Computed values

Task: estimate the r2SCAN result for Co$_{3}$RhZr$_{4}$ in R$\bar{3}$m.
Answer: volume 17 Å³ per atom